| Crystal | Symmetry | System | Functional | Result |
|---|---|---|---|---|
| Zr2Pt2GaSb | No. 122 | no spin | r2SCAN+D3 | formation energy -1.13 eV atom⁻¹ |
| CoIr | No. 123 | - | PBEsol | theoretical density 17.15 g/cm3; total DOS at the Fermi energy 1.16 per eV per atom |